Computed values

- La$_5$In$_3$ [I4/mcm], (101) surface, 11.0 Å slab: HSE work function 3.14 eV
- TiHfPt$_2$Se$_8$ [P2/m]: r²SCAN+D3(BJ) formation energy -0.85 eV per atom